TaW4Mo3 (Pmmm, no. 47) by r²SCAN -> DOS near E_F (about ±0.4 eV) 0.419 states/eV per atom
Sc3CAs(100) slab (Cmcm, no. 63), 7.1 Å thick layer by SOGGA (remark: doubtful: it includes the strain energy of another functional's geometry) -> surface energy 1.78 J m-2
NbAu4Ag (P4/mmm) by SCAN -> DOS near E_F (about ±0.4 eV) 0.462 states/eV per atom
CaLaCo4As4 (P4/mmm, no. 123) by PET-OMat-S (machine-learned potential) -> bulk modulus 86 GPa
Pd4Cu3Ga2, (10-10) film, about 7 Å thick (on the ordered crystal's own axes), with Mn for the outermost Cu by HISS -> magnetic moment 0.54 μ_B/atom
NbMo2ReS8 (Pmm2), neutral Nb-on-Mo antisite (site 1 of 2), 24-atom cell by EV93 -> DOS near E_F (about ±0.4 eV) 0.322 states/eV per atom
Hf6PtSe2(10-10) slab (P-62m, no. 189), 6.4 Å thick layer by r²SCAN -> average distance from each atom to its closest neighbor 2.763 Å, slab thickness between the outermost nuclei 4.796 Å, shortest interatomic contact 2.658 Å
WO3 (P63/mcm), neutral O vacancy (next to 1 W), 24-atom cell by HSE06 -> calculated largest E_g near the Fermi energy 2.134 eV, calculated energy gap between occupied and unoccupied states 0.000 eV [experimental value: undoped WO3 (P21/c): band gap = 2.8 eV (approximate)]